Computed values

| formula | case | functional | remark | result |
|---|---|---|---|---|
| detachment of the hexafluoroacetylacetonato ligand from Ir(hfac)(CO) to form Ir(CO) on Ir(100) (reactant and both products adsorbed) | hfac: hexafluoroacetylacetonate | optB88-vdW//rev-vdW-DF2 | the same calculation in rev-vdW-DF2 missed its lab check; a bond is so stretched that an adsorbate may be little more than its pieces; the barrier may be too low, as DFT didn't follow the whole path | intrinsic activation energy of the surface step, from the adsorbed reactant 0.65 eV |
| amorphous GaZnO_x (Ga/Zn = 1/5) | O atom (neighbours Zn at 1.91 Å (which has 4 O), Zn at 1.99 Å (4 O), Zn at 2.02 Å (4 O), Zn at 2.49 Å (5 O)), undefected host, quenched structure no. 7, broadening width 1 eV, energies corrected to reproduce the experimental peak in ZnO | LAK with a full core hole on r²SCAN geometries | such values missed their lab check; a learned potential made the glass | rising-edge energy at 0.25 Mb in the O K-edge absorption spectrum 531.35 eV; spectral centroid E_c of the oxygen K-edge absorption in the range 528 to 548 eV 538.24 eV; location of the 1st of 2 maxima in the O K-edge absorption cross-section 533.5 eV; photon energy of O K-edge absorption peak 2 of 2 537.6 eV |